Relaxed structures from a DFT study of an O vacancy holding one H in amorphous In2O3 (in cells of 150 atoms)

They can include metastable forms and reference structures, such as a clean host or a free molecule. Learned potentials proposed many of the starting structures, and made any amorphous part.

A periodic cell (60 In and 90 O atoms), relaxed in r2SCAN:
150
Lattice="12.5541 0 0 0 12.5541 0 0 0 12.5541" pbc="T T T"
O 1.283 10.676 0.03
In 1.537 0.321 0.054
O 7.857 10.347 0.332
O 2.457 8.118 0.535
In 9.784 9.21 0.596
In 3.321 10.177 0.822
In 0.548 9.122 1.148
O 3.223 12.336 1.1
O 8.392 2.864 1.238
O 2.302 2.984 1.173
O 11.998 7.404 1.246
O 11.374 2.233 1.264
O 5.336 2.459 1.299
O 5.992 7.415 1.342
In 8.252 6.332 1.404
In 1.966 6.212 1.554
In 11.33 12.521 1.576
In 5.185 0.281 1.713
In 6.738 9.326 1.728
O 9.234 12.444 1.735
O 3.984 5.443 1.808
O 11.324 10.195 1.786
O 10.091 5.357 1.895
O 0.263 4.966 2.004
O 0.778 0.642 2.132
O 5.058 10.624 2.096
O 8.65 8.276 2.199
In 0.618 2.911 2.388
In 10.028 3.327 2.49
In 3.785 3.247 2.59
O 1.893 10.126 2.561
In 6.927 2.958 2.697
O 7.081 5.171 2.789
In 5.382 6.575 3.144
O 6.734 0.753 3.179
In 11.648 6.322 3.157
In 2.266 12.241 3.272
O 3.902 1.015 3.373
O 1.753 7.132 3.39
O 7.281 10.202 3.594
In 8.444 12.037 3.648
O 10.995 12.217 3.637
O 11.674 2.857 3.913
In 11.371 10.12 3.924
O 2.163 3.696 4.006
O 5.296 3.262 4.076
O 4.487 8.503 4.067
O 8.548 3.241 4.178
O 10.887 8.044 4.154
In 2.268 9.029 4.326
In 5.259 10.409 4.312
In 8.607 8.608 4.41
O 7.006 7.232 4.527
In 8.116 5.415 4.703
O 10.178 5.459 4.792
O 3.19 11.028 4.84
In 11.819 0.949 4.943
In 5.368 1.152 4.9
O 4.507 5.856 4.894
In 2.252 5.764 5.005
O 9.538 10.426 4.969
O 1.365 0.755 5.061
O 0.451 9.909 5.127
O 0.126 5.808 5.17
O 8.578 0.479 5.466
In 11.489 4.066 5.739
O 5.842 11.826 5.653
In 2.116 2.67 5.895
O 2.639 7.728 5.949
In 5.178 4.153 6.041
In 4.952 7.608 6.011
In 11.159 7.044 6.137
In 8.418 2.42 6.19
O 10.644 2.168 6.333
O 9.182 7.694 6.29
O 3.749 1.517 6.442
O 6.3 2.306 6.397
O 7.15 4.9 6.452
O 3.083 4.497 6.65
O 6.221 9.121 6.644
In 2.614 12.131 6.635
O 11.556 12.076 6.57
In 9.471 11.709 6.718
O 0.492 3.344 6.969
In 12.519 10.287 7.149
O 11.162 5.257 7.583
O 12.345 8.136 7.553
In 6.144 11.131 7.607
In 7.933 8.348 7.739
O 1.961 10.329 7.664
O 1.195 0.824 7.901
O 4.304 7.034 7.944
In 2.178 8.161 7.892
O 8.323 10.454 7.911
In 11.672 1.295 8.001
O 4.129 12.029 8.114
In 5.079 1.61 8.187
O 8.696 3.073 8.237
O 5.213 3.915 8.336
O 6.776 0.456 8.359
O 9.925 0.184 8.641
In 7.164 4.628 8.565
In 0.489 4.723 8.628
In 3.6 5.184 8.812
O 6.938 6.865 8.88
O 1.752 6.38 8.973
O 11.582 10.332 9.05
O 5.606 10.061 9.31
In 10.292 4.39 9.352
In 8.277 1.251 9.518
O 11.696 2.8 9.498
In 11.472 7.98 9.522
O 9.378 8.363 9.451
In 2.05 1.51 9.632
O 2.155 3.747 9.567
In 5.154 7.999 9.658
O 3.036 8.827 9.716
In 9.556 10.654 9.708
In 3.447 10.901 9.759
O 4.097 1.506 10.074
O 8.535 5.096 10.075
O 11.635 5.957 10.169
O 6.987 2.731 10.537
O 1.794 12.069 10.452
O 8.025 11.776 10.589
In 8.132 7.079 10.746
O 4.095 6.49 10.783
In 12.552 10.768 10.922
In 2.092 7.425 11.042
O 0.303 8.566 10.957
O 6.561 8.35 11.243
In 6.417 10.52 11.244
O 9.337 1.602 11.37
O 1.108 2.096 11.476
O 10.532 10.236 11.528
In 11.417 2.14 11.637
O 4.376 10.499 11.642
In 5.333 2.167 11.668
O 4.349 4.011 11.697
O 10.51 4.093 11.726
In 2.293 3.837 11.785
In 8.385 3.654 11.85
O 11.943 0.079 12.077
O 1.335 5.677 12.097
O 7.217 5.449 12.319
O 9.555 7.211 12.31
O 6.202 0.273 12.392
In 11.445 5.873 12.424
In 8.297 0.09 12.52
In 5.141 5.817 12.509

A periodic cell (1 H, 60 In and 89 O atoms, charge +1), relaxed in r2SCAN:
150
Lattice="12.5541 0 0 0 12.5541 0 0 0 12.5541" pbc="T T T"
In 5.181 5.82 0.017
In 8.313 0.201 0.095
In 1.546 0.367 0.103
O 1.324 10.748 0.09
O 7.894 10.446 0.493
O 2.489 8.122 0.561
In 9.778 9.176 0.635
In 3.336 10.159 0.89
In 0.549 9.105 0.977
O 2.226 3 1.14
O 8.307 2.902 1.228
O 3.191 12.299 1.17
O 11.315 2.211 1.268
O 5.223 2.501 1.252
O 11.844 7.531 1.308
O 5.96 7.414 1.412
In 1.998 6.201 1.512
In 8.229 6.308 1.496
In 5.107 0.287 1.711
O 0.133 4.999 1.748
In 11.347 12.534 1.668
O 3.961 5.418 1.8
In 6.722 9.321 1.778
O 11.334 10.276 1.811
O 9.258 0.028 1.94
O 0.762 0.651 2.169
O 8.626 8.292 2.244
O 5.059 10.599 2.216
In 0.514 2.953 2.346
In 9.929 3.243 2.522
O 9.881 5.356 2.486
In 3.685 3.209 2.593
O 1.843 10.034 2.612
In 6.803 2.997 2.669
O 6.937 5.16 2.804
In 11.736 6.287 3.144
O 6.589 0.819 3.165
In 5.271 6.555 3.194
O 1.556 7.05 3.343
In 2.222 12.157 3.316
O 3.786 1.035 3.389
In 8.12 12.041 3.626
O 7.279 10.115 3.745
In 11.621 9.71 3.768
O 11.582 2.905 3.898
O 2.013 3.687 3.912
O 5.173 3.267 4.084
O 8.407 3.186 4.208
O 10.801 7.861 4.194
O 4.465 8.38 4.25
In 8.639 8.556 4.4
In 2.301 8.945 4.392
H 10.331 11.517 4.385
O 7.024 7.205 4.534
In 5.226 10.287 4.467
O 9.852 10.671 4.596
In 11.689 0.765 4.709
In 7.969 5.283 4.731
In 5.234 1.166 4.922
O 4.341 5.804 4.927
O 3.184 10.972 4.883
In 2.099 5.73 4.979
O 1.284 0.618 5.059
O 12.446 5.659 5.099
O 0.479 9.846 5.149
O 8.472 0.309 5.472
O 5.82 11.846 5.643
In 1.982 2.533 5.722
O 9.754 5.362 5.705
In 11.288 3.944 5.81
O 2.274 7.581 5.96
In 4.932 4.114 6.107
In 5.387 7.296 6.129
O 10.531 1.979 6.247
In 8.343 2.258 6.172
In 11.085 6.963 6.294
O 9.36 8.237 6.336
O 6.22 2.372 6.37
O 3.68 1.57 6.458
O 6.697 5.306 6.461
O 2.699 4.439 6.628
O 11.552 11.979 6.556
O 6.262 9.119 6.698
In 2.575 12.078 6.682
In 9.511 11.77 6.828
O 0.34 3.042 6.878
In 12.522 10.203 7.18
O 12.239 8.128 7.636
In 6.164 11.181 7.62
O 11.546 5.234 7.736
O 1.978 10.247 7.651
In 8.009 8.454 7.83
In 11.711 1.315 7.931
In 2.396 8.116 7.896
O 1.195 0.698 7.96
O 4.381 7.028 7.984
O 8.325 10.555 7.976
O 8.555 3.048 8.1
In 1.002 4.677 8.108
O 4.137 12.046 8.118
In 5.075 1.627 8.204
O 6.804 0.511 8.341
O 5.178 3.934 8.346
In 7.228 4.664 8.464
O 9.948 0.221 8.695
O 7.015 6.901 8.91
O 1.924 6.364 9.063
O 11.619 10.392 9.124
In 3.821 5.196 9.3
O 5.67 10.164 9.377
In 8.298 1.325 9.525
O 2.219 3.692 9.537
In 10.643 4.567 9.533
O 9.374 8.454 9.533
In 2.066 1.482 9.63
O 11.586 2.68 9.552
In 11.498 8.16 9.64
In 5.271 8.096 9.68
O 3.142 8.877 9.739
In 9.581 10.735 9.798
In 3.542 10.953 9.842
O 8.677 5.073 9.989
O 4.122 1.466 10.106
O 11.551 6.252 10.407
O 6.985 2.788 10.539
O 1.864 12.082 10.517
O 8.076 11.852 10.703
In 8.213 7.046 10.776
O 4.232 6.64 10.882
In 2.154 7.494 11.032
In 0.047 10.864 10.956
O 0.397 8.671 11.103
O 6.696 8.422 11.273
In 6.492 10.578 11.333
O 9.308 1.657 11.426
O 1.091 2.074 11.46
O 4.302 4.109 11.518
In 11.398 2.11 11.629
O 10.59 10.141 11.568
In 5.337 2.217 11.653
O 4.445 10.511 11.74
In 8.432 3.702 11.804
In 2.221 3.827 11.759
O 10.581 4.141 11.823
O 11.919 0.069 12.143
O 1.426 5.736 12.061
O 7.241 5.459 12.323
O 6.218 0.322 12.458
In 11.54 5.934 12.47
O 9.508 7.139 12.454

A periodic cell (1 H, 60 In and 89 O atoms, charge +1), relaxed in HSE06:
150
Lattice="12.5541 0 0 0 12.5541 0 0 0 12.5541" pbc="T T T"
In 5.189 5.822 0.007
In 8.301 0.163 0.077
In 1.529 0.34 0.106
O 1.319 10.727 0.093
O 2.484 8.133 0.549
O 7.878 10.404 0.47
In 9.79 9.172 0.638
In 3.344 10.172 0.88
In 0.574 9.114 1.038
O 2.211 3.077 1.161
O 3.193 12.302 1.157
O 11.309 2.216 1.282
O 5.214 2.512 1.262
O 8.312 2.951 1.254
O 11.859 7.545 1.294
O 5.969 7.426 1.423
In 2.007 6.202 1.497
In 8.223 6.314 1.499
In 5.099 0.304 1.708
O 0.123 5.021 1.739
In 11.339 12.55 1.7
O 3.975 5.447 1.787
In 6.727 9.327 1.791
O 11.342 10.271 1.835
O 9.238 12.536 1.918
O 0.773 0.659 2.159
O 8.627 8.3 2.246
O 5.062 10.605 2.208
In 0.504 2.97 2.346
In 9.931 3.271 2.531
O 9.886 5.375 2.479
In 3.68 3.214 2.595
O 1.878 10.036 2.614
In 6.796 3.01 2.673
O 6.944 5.172 2.818
In 11.739 6.3 3.137
O 6.573 0.828 3.172
In 5.275 6.561 3.192
O 1.577 7.043 3.33
In 2.212 12.17 3.323
O 3.784 1.031 3.385
In 8.107 12.063 3.624
O 7.272 10.137 3.74
In 11.585 9.718 3.793
O 11.576 2.92 3.894
O 2.014 3.683 3.917
O 5.158 3.27 4.082
O 8.395 3.197 4.212
O 10.796 7.86 4.187
O 4.469 8.405 4.278
In 8.619 8.568 4.394
In 2.293 8.956 4.406
In 5.2 10.32 4.433
H 10.283 11.506 4.391
O 7.023 7.207 4.526
O 9.835 10.661 4.627
In 11.684 0.756 4.717
In 7.98 5.294 4.733
In 5.217 1.164 4.922
O 4.351 5.827 4.926
O 3.165 10.988 4.883
In 2.102 5.737 4.972
O 1.276 0.625 5.066
O 12.443 5.663 5.087
O 0.465 9.848 5.136
O 8.468 0.318 5.47
O 5.794 11.84 5.647
In 1.989 2.529 5.715
O 9.764 5.33 5.704
In 11.31 3.937 5.808
O 2.232 7.582 5.958
In 4.943 4.133 6.097
In 5.418 7.316 6.112
In 8.332 2.267 6.157
O 10.54 1.981 6.255
In 11.063 6.944 6.276
O 9.315 8.174 6.307
O 6.195 2.366 6.36
O 6.71 5.298 6.444
O 3.663 1.54 6.464
O 2.711 4.435 6.603
O 11.545 11.973 6.575
O 6.293 9.109 6.733
In 2.565 12.072 6.703
In 9.509 11.81 6.841
O 0.358 3.045 6.873
In 12.507 10.191 7.176
O 12.14 8.143 7.614
O 1.959 10.221 7.619
In 6.164 11.17 7.621
O 11.569 5.218 7.754
In 8.035 8.463 7.836
In 11.713 1.322 7.94
In 2.454 8.115 7.881
O 1.188 0.701 7.992
O 4.405 7.04 7.954
O 8.355 10.56 7.969
O 8.5 3.025 8.082
In 1.026 4.678 8.09
O 4.127 12.018 8.133
In 5.071 1.621 8.187
O 5.188 3.957 8.339
O 6.785 0.499 8.354
In 7.241 4.677 8.445
O 9.936 0.241 8.701
O 7.049 6.886 8.893
O 1.952 6.367 9.033
O 11.62 10.406 9.133
In 3.823 5.18 9.308
O 5.681 10.141 9.37
In 8.282 1.325 9.527
O 2.212 3.697 9.54
O 9.378 8.455 9.542
O 11.561 2.666 9.574
In 10.674 4.572 9.559
In 5.29 8.07 9.649
In 11.497 8.158 9.628
In 2.075 1.467 9.652
O 3.168 8.869 9.729
In 9.595 10.737 9.797
In 3.56 10.938 9.86
O 8.694 5.053 9.982
O 4.131 1.501 10.085
O 11.532 6.266 10.433
O 1.88 12.062 10.531
O 7 2.773 10.57
O 8.069 11.818 10.701
In 8.23 7.026 10.766
O 4.245 6.625 10.863
In 2.16 7.5 11.022
O 0.418 8.674 11.036
In 0.047 10.84 10.966
O 6.696 8.376 11.236
In 6.51 10.511 11.311
O 9.299 1.634 11.441
O 1.112 2.064 11.477
O 4.302 4.101 11.53
In 11.386 2.093 11.644
O 10.588 10.14 11.576
In 5.341 2.219 11.654
O 4.473 10.511 11.744
In 8.438 3.693 11.816
In 2.225 3.827 11.759
O 10.582 4.135 11.832
O 1.46 5.74 12.053
O 11.922 0.064 12.169
O 7.244 5.456 12.332
O 6.223 0.356 12.481
In 11.524 5.939 12.485
O 9.497 7.142 12.462

A periodic cell (1 H, 60 In and 89 O atoms, charge +1), relaxed in r2SCAN:
150
Lattice="12.5541 0 0 0 12.5541 0 0 0 12.5541" pbc="T T T"
In 5.194 5.787 0.012
In 1.558 0.266 0.06
O 1.297 10.661 0.121
O 7.915 10.457 0.432
O 2.451 8.087 0.602
In 9.93 9.088 0.677
In 3.357 10.138 0.851
O 3.229 12.295 1.127
O 2.187 3.507 1.209
O 11.72 7.663 1.249
O 11.293 2.236 1.324
O 5.237 2.492 1.255
O 8.407 2.829 1.329
In 0.604 9.118 1.26
O 6.039 7.414 1.395
In 1.991 6.048 1.502
In 8.169 6.363 1.513
In 5.151 0.268 1.707
O 12.49 5.072 1.747
In 6.758 9.343 1.733
In 11.437 0.044 1.766
O 4.022 5.47 1.811
O 9.156 0.189 1.928
H 8.948 1.16 1.909
O 11.338 10.376 1.924
O 0.891 0.787 2.115
O 8.661 8.345 2.237
O 5.054 10.585 2.154
In 0.509 3.013 2.35
In 3.713 3.228 2.593
In 9.995 3.429 2.596
O 1.939 10.087 2.641
In 6.825 3.005 2.697
O 9.775 5.506 2.69
O 6.918 5.154 2.807
O 6.638 0.805 3.171
In 11.721 6.462 3.154
In 5.28 6.592 3.186
O 1.496 7.049 3.273
In 2.253 12.205 3.309
O 3.827 1.05 3.365
O 7.181 10.098 3.684
In 8.084 11.974 3.813
O 11.614 2.926 3.919
O 2.025 3.702 3.921
In 11.412 10.052 3.992
O 5.183 3.262 4.09
O 8.428 3.226 4.219
O 10.853 8.02 4.249
O 4.414 8.378 4.241
In 8.638 8.633 4.434
In 2.259 8.972 4.415
In 5.188 10.279 4.433
O 7.026 7.239 4.493
In 11.659 0.735 4.711
In 8.028 5.354 4.7
O 9.562 10.613 4.747
In 5.27 1.172 4.927
O 4.33 5.812 4.915
O 3.193 11.001 4.89
O 1.284 0.631 5.046
In 2.087 5.74 4.964
O 12.436 5.681 5.084
O 0.486 9.943 5.153
O 8.45 0.405 5.548
O 5.881 11.832 5.591
In 1.991 2.542 5.719
In 11.331 3.943 5.824
O 9.754 5.297 5.776
O 2.22 7.585 5.945
In 4.949 4.133 6.096
In 5.392 7.293 6.11
O 10.567 1.974 6.235
In 8.377 2.344 6.183
In 11.073 6.951 6.281
O 3.688 1.562 6.44
O 6.232 2.399 6.38
O 6.71 5.331 6.44
O 9.283 8.059 6.361
O 11.56 11.963 6.526
O 2.704 4.449 6.625
O 6.253 9.111 6.665
In 9.509 11.702 6.739
In 2.569 12.088 6.668
O 0.363 3.022 6.9
In 0.004 10.217 7.212
O 12.265 8.121 7.595
In 6.169 11.175 7.597
O 2.018 10.24 7.68
O 11.555 5.214 7.754
In 7.972 8.429 7.838
In 11.696 1.275 7.93
In 2.371 8.076 7.896
O 8.317 10.52 7.932
O 1.184 0.659 7.972
O 4.362 7.006 7.959
O 8.596 3.067 8.13
In 1.002 4.665 8.11
O 4.139 12.039 8.092
In 5.058 1.632 8.197
O 6.772 0.508 8.339
O 5.19 3.937 8.347
In 7.235 4.682 8.446
O 9.931 0.182 8.647
O 6.99 6.877 8.925
O 1.915 6.335 9.071
O 11.604 10.368 9.121
In 3.815 5.19 9.275
O 5.643 10.101 9.317
In 8.301 1.298 9.488
O 2.216 3.659 9.521
In 10.604 4.496 9.514
O 9.369 8.426 9.535
O 11.593 2.621 9.583
In 11.493 8.082 9.563
In 2.038 1.448 9.651
In 5.237 8.05 9.675
O 3.123 8.825 9.738
In 9.577 10.684 9.744
In 3.482 10.903 9.762
O 8.655 5.045 10.005
O 4.1 1.45 10.096
O 11.49 6.197 10.384
O 1.815 12.026 10.518
O 7.01 2.73 10.565
O 8.004 11.767 10.562
In 8.214 7.012 10.778
O 4.202 6.607 10.896
O 0.354 8.632 10.997
In 12.545 10.768 11.012
In 2.118 7.505 11.072
O 6.671 8.372 11.269
In 6.445 10.507 11.269
O 9.312 1.554 11.439
O 1.144 2.061 11.536
O 4.31 4.075 11.513
In 5.333 2.178 11.642
O 10.52 10.218 11.611
In 11.398 2.079 11.672
In 2.218 3.853 11.695
O 4.406 10.48 11.667
In 8.432 3.634 11.848
O 10.554 4.092 11.835
O 1.352 5.738 12.043
O 11.932 0.057 12.219
O 6.225 0.298 12.435
O 7.245 5.384 12.36
In 11.525 5.94 12.444
O 9.489 7.078 12.46
In 8.314 12.55 12.486

A periodic cell (1 H, 60 In and 89 O atoms, charge +1), relaxed in HSE06:
150
Lattice="12.5541 0 0 0 12.5541 0 0 0 12.5541" pbc="T T T"
In 5.202 5.783 0
In 1.546 0.264 0.07
O 1.291 10.657 0.126
O 7.877 10.46 0.426
O 2.447 8.112 0.586
In 9.955 9.073 0.684
In 3.358 10.158 0.849
O 3.225 12.299 1.12
O 2.18 3.507 1.219
O 11.74 7.682 1.238
O 11.295 2.244 1.327
O 5.226 2.505 1.275
O 8.401 2.83 1.347
In 0.619 9.136 1.291
O 6.053 7.425 1.41
In 2.002 6.079 1.487
In 8.165 6.369 1.517
In 5.136 0.285 1.712
O 12.505 5.098 1.729
In 11.435 0.057 1.786
O 4.026 5.499 1.792
In 6.759 9.352 1.75
O 9.136 0.19 1.911
H 8.936 1.159 1.891
O 11.345 10.379 1.937
O 0.893 0.788 2.117
O 8.662 8.359 2.23
O 5.049 10.592 2.158
In 0.501 3.026 2.35
In 3.701 3.226 2.596
In 9.983 3.427 2.603
O 9.793 5.5 2.647
In 6.813 3.01 2.705
O 1.956 10.089 2.651
O 6.927 5.158 2.819
In 11.725 6.457 3.149
O 6.621 0.8 3.187
In 5.283 6.594 3.183
O 1.507 7.041 3.268
In 2.237 12.216 3.325
O 3.819 1.041 3.37
O 7.17 10.117 3.689
In 8.088 11.983 3.808
O 11.605 2.948 3.909
O 2.024 3.696 3.925
In 11.384 10.037 3.991
O 5.163 3.261 4.09
O 8.412 3.231 4.226
O 10.839 8.006 4.231
O 4.419 8.4 4.271
In 8.62 8.643 4.428
In 2.249 8.987 4.438
In 5.159 10.311 4.401
O 7.026 7.237 4.482
In 11.659 0.731 4.718
In 8.027 5.356 4.708
O 9.55 10.611 4.744
In 5.25 1.164 4.931
O 4.34 5.831 4.912
O 3.167 11.012 4.898
In 2.089 5.746 4.959
O 1.273 0.637 5.056
O 12.434 5.684 5.079
O 0.455 9.93 5.139
O 8.433 0.397 5.551
O 5.834 11.821 5.611
In 1.996 2.537 5.716
In 11.345 3.939 5.823
O 9.768 5.279 5.751
O 2.186 7.586 5.948
In 4.956 4.147 6.085
In 5.421 7.311 6.092
O 10.575 1.973 6.233
In 8.36 2.334 6.17
In 11.048 6.94 6.259
O 9.241 8.011 6.327
O 6.202 2.388 6.371
O 6.717 5.321 6.425
O 3.666 1.528 6.454
O 11.548 11.954 6.532
O 2.717 4.444 6.602
O 6.282 9.096 6.707
In 9.507 11.721 6.745
In 2.56 12.079 6.699
O 0.376 3.031 6.892
In 12.535 10.199 7.203
O 12.149 8.139 7.576
O 1.989 10.211 7.641
In 6.168 11.161 7.606
O 11.568 5.2 7.773
In 8.002 8.435 7.84
In 11.689 1.281 7.938
O 4.389 7.014 7.933
In 2.437 8.086 7.883
O 8.345 10.522 7.934
O 1.17 0.665 8.002
O 8.532 3.041 8.104
In 1.02 4.67 8.092
O 4.126 12.005 8.12
In 5.056 1.626 8.184
O 5.197 3.958 8.34
O 6.752 0.493 8.357
In 7.244 4.689 8.43
O 9.916 0.203 8.643
O 7.026 6.864 8.907
O 1.94 6.346 9.031
O 11.607 10.399 9.127
In 3.813 5.184 9.268
O 5.668 10.081 9.324
In 8.287 1.3 9.485
O 2.209 3.675 9.528
O 9.375 8.427 9.538
O 11.56 2.613 9.598
In 10.64 4.513 9.55
In 5.269 8.025 9.646
In 11.492 8.089 9.562
In 2.05 1.442 9.666
O 3.167 8.826 9.729
In 9.593 10.692 9.751
In 3.521 10.898 9.808
O 8.673 5.028 9.992
O 4.107 1.49 10.074
O 11.482 6.221 10.422
O 1.846 12.019 10.537
O 7.022 2.719 10.594
O 8.012 11.742 10.576
In 8.241 6.993 10.765
O 4.224 6.588 10.871
O 0.409 8.649 10.905
In 0.008 10.758 11.009
In 2.14 7.51 11.056
O 6.685 8.323 11.243
In 6.481 10.439 11.259
O 9.301 1.54 11.446
O 1.158 2.057 11.536
O 4.306 4.066 11.538
In 5.333 2.188 11.644
O 10.544 10.17 11.607
In 11.381 2.064 11.679
In 2.223 3.852 11.706
O 4.449 10.477 11.689
O 10.551 4.088 11.843
In 8.436 3.626 11.861
O 1.399 5.747 12.036
O 11.932 0.057 12.235
O 7.248 5.374 12.375
In 8.272 0.004 12.483
O 6.212 0.349 12.46
In 11.505 5.938 12.469
O 9.484 7.074 12.47

A periodic cell (1 H, 60 In and 89 O atoms, charge +1), relaxed in r2SCAN:
150
Lattice="12.5541 0 0 0 12.5541 0 0 0 12.5541" pbc="T T T"
O 1.275 10.656 0.013
O 7.846 10.357 0.425
O 2.423 8.121 0.516
In 9.746 9.131 0.572
In 3.279 10.136 0.857
In 0.477 9.118 1.09
H 9.381 12.236 1.118
O 8.347 2.572 1.161
O 2.206 2.897 1.175
O 11.758 7.536 1.247
O 11.586 2.117 1.267
O 5.251 2.435 1.275
O 2.972 12.352 1.263
In 8.248 6.259 1.436
O 5.954 7.388 1.367
In 2.052 6.26 1.538
In 11.223 12.463 1.515
In 5.065 0.255 1.717
O 3.998 5.383 1.812
In 6.723 9.293 1.769
O 11.181 10.243 1.753
O 0.192 5.179 1.859
O 9.964 5.122 2.071
O 5.008 10.625 2.118
O 8.62 8.222 2.216
In 0.566 3.222 2.377
In 9.964 2.933 2.549
In 3.739 3.213 2.577
O 1.862 9.998 2.553
In 6.867 2.926 2.658
O 6.999 5.103 2.761
O 6.671 0.73 3.144
O 12.541 12.136 3.126
O 10.022 0.695 3.223
In 11.462 6.275 3.153
In 5.378 6.548 3.193
O 3.807 0.975 3.392
O 1.867 7.098 3.391
In 2.132 12.144 3.354
O 7.268 10.201 3.647
In 11.558 10.105 3.825
In 8.307 12.098 3.804
O 11.719 2.933 3.887
O 2.123 3.758 3.921
O 5.235 3.226 4.08
O 10.908 8.051 4.116
O 4.529 8.45 4.105
O 8.45 3.186 4.185
In 2.302 8.969 4.347
In 5.223 10.383 4.33
In 8.699 8.643 4.376
O 7.084 7.215 4.52
In 11.705 0.864 4.671
In 8.065 5.332 4.667
O 9.705 10.604 4.704
In 5.277 1.149 4.914
O 3.14 10.973 4.851
O 1.336 0.775 5.047
O 10.09 5.517 4.975
In 2.224 5.781 5
O 4.496 5.803 4.963
O 0.076 5.763 5.105
O 0.467 9.735 5.168
O 8.29 0.309 5.717
In 2.057 2.634 5.75
In 11.375 4.031 5.741
O 5.707 11.817 5.67
O 2.684 7.698 5.991
In 5.149 4.133 6.092
In 11.227 7.089 6.138
In 4.985 7.561 6.074
O 10.553 2.075 6.163
In 8.36 2.317 6.179
O 9.36 8.033 6.321
O 6.234 2.295 6.402
O 11.576 12.038 6.369
O 3.692 1.576 6.468
O 7.091 4.951 6.451
In 2.613 12.127 6.646
O 2.744 4.527 6.689
O 6.216 9.098 6.724
In 9.547 11.626 6.71
O 0.366 3.098 6.862
In 0.001 10.29 7.139
O 11.411 5.264 7.627
O 12.414 8.127 7.587
In 6.182 11.158 7.616
O 1.989 10.311 7.677
In 7.967 8.341 7.753
O 1.152 0.692 7.9
In 11.674 1.326 7.852
In 2.219 8.158 7.927
O 8.323 10.464 7.916
O 4.363 6.989 8.01
In 0.909 4.704 8.122
O 4.132 12.055 8.11
In 5.067 1.604 8.203
O 8.674 3.013 8.15
O 5.217 3.933 8.322
O 6.747 0.459 8.433
In 7.262 4.587 8.534
O 9.976 0.152 8.582
O 7.002 6.816 8.893
O 1.837 6.371 9.026
O 11.562 10.346 9.004
In 3.763 5.213 9.118
In 8.344 1.266 9.442
O 5.626 10.132 9.37
In 2.052 1.516 9.522
O 11.679 2.687 9.485
O 2.211 3.724 9.512
In 10.606 4.5 9.472
In 11.472 8.05 9.528
O 9.365 8.379 9.467
In 5.233 8.042 9.66
O 3.113 8.834 9.739
In 9.536 10.67 9.73
In 3.515 10.906 9.766
O 8.688 5.031 10.034
O 4.074 1.486 10.093
O 11.561 6.156 10.356
O 1.813 12.039 10.393
O 7.021 2.712 10.553
In 8.177 7.024 10.731
O 8.054 11.827 10.65
O 4.179 6.544 10.842
O 0.37 8.61 10.924
In 0.006 10.74 10.865
In 2.111 7.432 11.024
O 6.634 8.372 11.234
O 9.408 1.656 11.29
In 6.446 10.555 11.317
O 1.154 2.057 11.398
O 10.566 10.127 11.493
In 11.489 2.104 11.584
In 5.339 2.184 11.636
O 4.322 4.032 11.613
O 4.372 10.617 11.728
In 8.477 3.647 11.809
In 2.264 3.805 11.761
O 10.63 4.069 11.805
O 12.014 0.046 12.089
O 1.429 5.679 12.1
O 7.236 5.363 12.322
In 1.605 0.245 12.39
O 6.161 0.285 12.432
O 9.479 7.118 12.373
In 8.248 0.33 12.504
In 5.178 5.784 12.547
In 11.476 5.905 12.467
